Task: estimate the DFT-r2SCAN result for Pb3MoO8 (space group #71).
Answer: mean interatomic distance between molybdenum and its 6 nearest neighbouring atoms 1.954 Å